Task: estimate the r2SCAN+U+rVV10 result for TlMnZrF7 (space group Cmcm).
Answer: E_f -3.33 eV/atom